Crystal	Method	Remark	Binding energy of the free neutral atom to the sheet (positive if bound) [eV]
an adatom of F on free-standing monolayer WS2 (2H) under 2% biaxial compression	HSE	not checked against measurements	0.94